At the LAK + Landauer transport level, O interstitial at the asymmetric 22° (10 9̄ 1̄ 7)/(5 1̄1 6 7) grain boundary in hcp Ru (MLIP stability rank 70/136 (rank 1 most stable), solute coverage 0.84 atoms/nm²) (remark: the same calculation in r2SCAN missed its lab check on pure metals' clean boundaries) shows a ΔγGB (specific resistance change from the clean GB) of 0.068 fΩ m², a resistance-area product of 0.732 fΩ m², a mean electron reflection probability for incidence from the (10 9̄ 1̄ 7) grain of 53.3 %, a mean electron reflection probability for incidence from the (5 1̄1 6 7) grain of 54.4 % and a G/A (Landauer) of 0.7355 ×10¹⁵ S/m².
According to r2SCAN on PBEsol geometries, interstitial helium atom at the 1/2⟨111⟩ edge dislocation in W (Im3̄m) (b = 1/2⟨111⟩, line direction ⟨112⟩, slip plane (110), defect spacing of 7.7 Å along the line) (remark: this method missed its lab check) has an Eb to the dislocation, positive if attractive of 3.16 eV.
At the r2SCAN level, a Zn atom (bonded to 5 O; 2.74 Å from the defect) at interstitial H (charge -1; as a hydroxyl; nearest metals In at 2.5 Å, Zn at 2.7 Å, In at 2.8 Å, In at 2.8 Å and In at 3.1 Å) in amorphous phase of In-Ga-Zn-O with 2:1:3 cation stoichiometry (remark: such values missed their lab check; a learned potential made the glass; it may ionize in a larger cell; metals trap two of the electrons, and in HSE06 such forms are almost never as stable as charge +1; includes a lasting rearrangement of the glass) shows a C_Q(⁶⁷Zn) of 14.8 MHz and an EFG asymmetry parameter η of 0.35.
At the r2SCAN+rVV10 level, the reaction P=O + H2O → P(OH)-OH of one molecule with one P=O bond in glassy phosphosilicate network of composition Si₃₂P₄O₇₄ with 0.125 P atoms per Si (representative site with d(P=O) = 1.45 Å, nearest-neighbour O at 1.45, 1.55, 1.55 and 1.59 Å from the attacked P, =O atom bound to 1 P) (remark: barely checked against measurements; the glass is a bond-switching model; probably about 0.2 eV too low, to judge by coupled cluster on molecules) shows a relative TS energy ΔETS (w.r.t. the gas-phase reactant and guest-free glass) of 1.00 eV and a reaction barrier measured from the molecule's most stable state beside the bond of 1.60 eV.
According to ωB97M-V//ωB97X-D3(BJ), the gas-phase ion-pair formation e⁻ + SiH2=NH → SiH2⁺ + NH⁻ + e⁻ (parent molecule: silanimine) (remark: not checked against measurements) has a minimum energy thermochemically required for the reaction at 0 K of 13.31 eV.
At the r2SCAN level, Ir on Si's site in β-Si3N4 (P63/m) (net spin 1 μB at charge -4 and 0 μB at charge -5) (remark: an unsure charge correction; such values missed their lab check) shows an E_rel (q = -4, from the q = -5 geometry) of 0.74 eV, a SHR in charge state -4, from the geometry of charge state -5 of 18, an effective vibrational quantum ħΩ at charge -4 along the generalized coordinate Q between charge states -4 and -5 of 33 meV, an E_rel (q = -5, from the q = -4 geometry) of 0.75 eV, a SHR in charge state -5, from the geometry of charge state -4 of 18 and an effective vibrational quantum ħΩ at charge -5 along the generalized coordinate Q between charge states -4 and -5 of 32 meV.
At the ωB97M-V//ωB97X-D3(BJ) level, the gas-phase dissociation AlH2(OH)⁺ → AlH(OH)⁺ + H (remark: not checked against measurements) shows an E_diss at 0 K of 0.17 eV.
At the r2SCAN level, the arsenic–carbon complex (As(Si)–Cᵢ) in Si (charge +1, C1 symmetry, local vibrational mode: the highest of 2) shows a mode kinetic energy fraction on the defect C of 0.81, a mode KE fraction on one Si (1.78 Å from defect C) of 0.10, a mode KE fraction on one Si (1.82 Å from defect C) of 0.04, a mode KE fraction on one Si (1.74 Å from defect C) of 0.04 and an angular deviation from ⟨111⟩ of the motion of the carbon atom in the defect of 13 degrees.
At the transition-state theory on rev-vdW-DF2//r2SCAN+rVV10 level, the reaction As (second layer) + Si (top layer) → As (top layer) + Si (second layer) (direct exchange between the top two layers; the two bonded atoms swap places directly, with no adatom or vacancy to help) on clean Si(001)-2x1 with its in-plane lattice constant changed by +1.5% (2.44 nm² supercell) (remark: not checked against measurements; a bare dimer is flat rather than buckled in some state; its electronic state is in doubt; on this stretched face a flat dimer may be lower) shows a log10[k(400 °C)/s⁻¹] of 4.2, a log10[k(600 °C)/s⁻¹] of 6.1, a log10[k(800 °C)/s⁻¹] of 7.3 and a log10[k(1000 °C)/s⁻¹] of 8.2.
According to PBE0-D3(BJ) on r2SCAN+rVV10 geometries, the reaction Si-O + H2 → Si-H + H-O of one molecule with one Si-O bond in a-SiO₂ (single site chosen for a low-energy product: bond length 1.64 Å, Si under attack with 4 O neighbors, departing O with 2 Si neighbors and a bond angle of 157°) (remark: the same calculation in r2SCAN+rVV10 missed its lab check on reaction energies; a learned potential made the glass) has an overall reaction energy from the free gas molecule and guest-free glass to the product (negative if downhill) of 0.16 eV.
At the scalar-relativistic LDA level, an isolated pair of neutral C and Te atoms (lowest electronic state found, head-on collision, by centre-of-mass energy) (remark: not checked against measurements) shows a r_min(E = 1 eV) of 1.426 angstrom, a r_min(E = 3 eV) of 1.386 angstrom, a r_min(E = 10 eV) of 1.286 angstrom, a r_min(E = 30 eV) of 1.125 angstrom, a r_min(E = 100 eV) of 0.877 angstrom and a r_min(E = 300 eV) of 0.646 angstrom.
At the r2SCAN-D4//ωB97X-D3(BJ) level, the gas-phase ion-pair formation e⁻ + SiHEt2 → SiHEt⁻ + C2H5⁺ + e⁻ (remark: not checked against measurements) shows a minimum energy thermochemically required for the reaction at 0 K of 9.90 eV.
According to optB88-vdW//r2SCAN+rVV10, an inhibitor layer of FC6H4NH2 (bound by FC6H4NH2 + OH* → C6H5NF* + H2O) on OH-terminated amorphous Al₂O₃ (7.2 OH nm⁻²) (surface cell area 1.11 nm²) (remark: r2SCAN+rVV10 missed its lab check on layers' densities and losses; one patch of a glass that a learned potential made; the slab has a lower form) has a differential reaction energy per molecule between coverages of 0 and 0.9 nm⁻² of -0.10 eV, a differential reaction energy per molecule between coverages of 0.9 and 1.8 nm⁻² of -0.11 eV and a differential reaction energy per molecule between coverages of 1.8 and 2.7 nm⁻² of 0.07 eV.
According to PBEsol ΔSCF on r2SCAN+rVV10 geometries, a Cl atom (bonded to Hf, and to In of the surface) of intact adsorbed HfCl4 on bare a-InGaZnO₄ (coverage 0.86 × 10¹⁴ cm⁻²) (remark: not checked against measurements; one small patch, and a learned potential made the glass) has a chemical shift ΔEb of the chlorine 2p3/2 binding energy relative to chlorine bonded to hafnium in HfCl₄ vapour of -1.38 eV.
According to PBEsol, a 3-atom Pd cluster on bare TiN(111), ending in Ti (lowest form found, unreacted with the surface) (remark: the same calculation in r2SCAN+rVV10 missed its lab check; includes a change of the slab's own moment; the program warned about an electronic state; the slab's magnetism may be an artefact) has a per-atom dissociation energy of the supported cluster into isolated adatoms of 0.15 eV and an energy to remove one atom from the cluster as an isolated adatom of 0.27 eV.
At the r2SCAN+rVV10 level, a rutile-based superlattice of TiO₂ and SiO₂ layered parallel to the (100) plane (2 and 2 cation planes in turn, stress-free, space group Pmn21) (remark: not checked against measurements) shows a theoretical band-gap energy of 2.0 eV.
At the scalar-relativistic r2SCAN level, the H + S system (two neutral atoms in free space) (different orbitals for different spins, lowest state found) shows a number of excess majority-spin electrons at a distance of 0.25 Å of 1, a number of excess majority-spin electrons at a distance of 0.3 Å of 1, a number of excess majority-spin electrons at a distance of 0.35 Å of 1, a number of excess majority-spin electrons at a distance of 0.4 Å of 1, a number of excess majority-spin electrons at a distance of 0.45 Å of 1 and a number of excess majority-spin electrons at a distance of 0.5 Å of 1.
According to r2SCAN+rVV10 on rescaled PBEsol geometries, cleavage through a sheet of interstitial N in the (0001) plane of Co (P63/mmc) (4.78 N per nm² or 1 per 4 primitive cells of the plane, neutral cell, cut between atomic planes 1.98 Å apart) (remark: not checked against measurements) has a segregation energy per N atom from the bulk to the relaxed fracture surface (negative for an embrittler) of -0.71 eV, a relative change in relaxed work of separation with respect to the pure crystal of -10.6 % and a relaxed work of separation W_sep (both surfaces combined) of 4.53 J/m^2.
According to ωB97M-V//r2SCAN+rVV10, the ligand transfer F* + Hhfac → hfac* + HF, which hands hfac to a top Zr atom (originally bonded to 5 F and 3 O) on surface-fluorinated monoclinic ZrO₂(1̄11) (F coverage: 18.0 atoms/nm²) (1.33 nm² supercell) (remark: not checked against measurements; includes a rearrangement after desorption; the starting site has a lower form; the surface is metastable, as it has a lower form) has an energy change on desorption of the gaseous product of -0.53 eV.
At the ωB97M-V//PBE0-D3(BJ) level, the gas-phase reaction BH2OC(CF3)(CHC(CF3)(O)) → BHOC(CF3)(CHC(CF3)(O)) + H (remark: not checked against measurements) shows a ΔrH(298 K) of 184.5 kJ/mol.
According to r2SCAN+rVV10 on rescaled r2SCAN geometries, Cl trapped at a vacancy in Cu (Fm-3m) (Cl next to 12 Cu, including the vacancy's formation, Cl taken from HCl with release of H2) (remark: not checked against measurements) has a solution energy E_sol excluding zero-point energy of 2.55 eV and a zero-point-corrected dissolution energy (zero-point term from r²SCAN) of 2.52 eV.
At the r2SCAN-D4//ωB97X-D3(BJ) level, the formation of the CH₂F⁺/H⁻ ion pair in electron collisions with free CH₃F molecules (remark: not checked against measurements) shows a minimum energy thermochemically required for the reaction at 0 K of 12.64 eV.
At the r2SCAN level, an O atom (bonded to 2 In and 2 Zn; 2.97 Å from the defect) at interstitial H (charge -1; as H on metal; nearest metals Zn at 1.6 Å, In at 2.3 Å, In at 2.5 Å, Zn at 2.8 Å and In at 3.1 Å) in amorphous In-Zn-O with In:Zn = 1:2 (remark: such values missed their lab check; a learned potential made the glass; the structure isn't a minimum in HSE06; usually not the lowest form at this charge; includes a lasting rearrangement of the glass) shows a C_Q (e²qQ/h) of ¹⁷O of 3.11 MHz and an EFG asymmetry parameter η of 0.24.
At the RPBE//r2SCAN+rVV10 level, the reaction Zn(NH3)2* + 2 F* → Zn vacancy + ZnF2(NH3)2(g) at a top Zn atom (originally bonded to 4 F and 1 O) on fluorinated w-ZnO(101̄0) (11.9 F/nm²) (1.34 nm² supercell) (remark: not checked against measurements; the surface is metastable, as it has a lower form) shows an energy required for desorption of the etch product of 1.16 eV.
According to r2SCAN+rVV10, a free-standing (100)-cut slab of Pbca TiO₂ (brookite) containing 6 layers of metal atoms (indices for (a, b, c) = (9.2, 5.4, 5.1) Å, 1 NH₃(ads) per 28 Å² on each side) (remark: not checked against measurements; sensitive to the arrangement of H) has an absolute vacuum-level difference between the two surfaces of 0.00 eV and an ionization energy shift with respect to the bare film (referenced to the bulk band edge, average of both faces) of -1.89 eV.
At the ωB97M-V//ωB97X-D3(BJ) level, gaseous WO2H (name: hydridodioxotungsten) (remark: not checked against measurements; a ground state's spin is unsure; spin-contaminated) shows an adiabatic electron affinity of 2.20 eV and a vertical detachment energy of the anion of 2.60 eV.
At the LC-ωPBE-D3(BJ)/SMD//B3LYP-D4 level, Ge-Sn bond breaking by HF(aq) in GeSn modeled as a GeH₂(OH)-SnH₃ cluster (3 additional explicit water molecules, 1 M etchant, associative mechanism) (remark: this method missed its lab check) shows a Δ‡G at 25 °C (greatest increase from the reactants or any preceding local minimum) of 125.3 kJ/mol and a log10(k_Eyring/s⁻¹) per bond at 25 °C with 1 mol/L etchant of -9.2.
According to transition-state theory on optB88-vdW//r2SCAN+rVV10 (no better than guessing on published processes), the initial uptake of HfCl4 after the inhibitor 1-hexyne (100 Pa; a full layer wherever it stays) on bare W(110) versus amorphous SiO2 with 4.1 OH per nm² (precursor at 10 Pa) (remark: r2SCAN+rVV10 missed its lab check on sticking probabilities; first steps on ideal surfaces, not a film's selectivity; one patch of a glass that a learned potential made; the limits are for a further step that takes 1 s or no time; the slab has a lower form; this approach missed its lab check on selectivity; uptake on W(110) is rough) has a log10 uptake-rate ratio, W(110) over SiO₂, at 150 °C (lower bound) of -36.1, a log10 uptake-rate ratio, W(110) over SiO₂, at 250 °C (lower bound) of -32.6, a log10 uptake-rate ratio, W(110) over SiO₂, at 350 °C (lower bound) of -30.2, an upper limit of the common logarithm of the uptake rate on W(110) divided by that on SiO₂, 150 °C of -25.4, an upper limit of the common logarithm of the uptake rate on W(110) divided by that on SiO₂, 250 °C of -21.4 and an upper limit of the common logarithm of the uptake rate on W(110) divided by that on SiO₂, 350 °C of -18.7.
According to r2SCAN, a free-standing 0.75 nm thick (110) film of CoSi2 (Fm-3m) (4 atomic layers) has a geometry-optimised interlayer separation (layers 1 and 2 from the top) of 1.836 angstrom, a geometry-optimised interlayer separation (layers 2 and 3 from the top) of 1.908 angstrom and a geometry-optimised interlayer separation (layers 3 and 4 from the top) of 1.836 angstrom.
According to LAK on r2SCAN geometries, an O atom (neighbours Ga at 1.85 Å (which has 4 O), Ga at 1.85 Å (4 O), Ga at 1.95 Å (4 O); 2.75 Å from the defect) at an O vacancy (charge +1; the missing O was bonded to 3 Ga; nearest metals Ga at 1.8 Å, Ga at 1.9 Å, Ga at 2.7 Å, Ga at 3.4 Å and Zn at 3.4 Å) in amorphous Ga-Zn-O with Ga:Zn = 2:1 (remark: not checked against measurements; a learned potential made the glass; this form is never the stable one in HSE06) has a ¹⁷O isotropic hyperfine coupling constant of -76.1 MHz, a ¹⁷O HFC tensor principal value of least magnitude of -67.8 MHz, a principal value of A(¹⁷O) with the second-largest magnitude of -68.2 MHz and a ¹⁷O hyperfine principal value (largest in magnitude) of -92.3 MHz.
According to transition-state theory on optB88-vdW//r2SCAN+rVV10, (benzene)(1,3-cyclohexadiene)ruthenium adsorbed on amorphous WO₃ with 4.1 OH/nm² (model of the native oxide on W) (surface cell area 1.46 nm²) (remark: not checked against measurements; one patch of a glass that a learned potential made) has an Arrhenius desorption activation energy of the intact molecule at 250 °C of 1.01 eV, a common logarithm of k_des in s⁻¹ for the molecularly adsorbed species leaving intact at 150 °C of 6.0, a common logarithm of k_des in s⁻¹ for the molecularly adsorbed species leaving intact at 250 °C of 8.3, a common logarithm of k_des in s⁻¹ for the molecularly adsorbed species leaving intact at 350 °C of 9.8 and a common logarithm of k_des in s⁻¹ for the molecularly adsorbed species leaving intact at 450 °C of 10.9.
At the r2SCAN+rVV10 level, PH₃ adsorbed on hydroxylated β-Ga₂O₃(010) with 5.8 terminal OH and 5.8 bridging OH per nm² (intact molecule, surface coverage 0.73 nm^-2) shows a net Bader charge of the adsorbate of 0.09 e and a shift in the local vacuum level above the surface upon adsorption of -0.28 eV.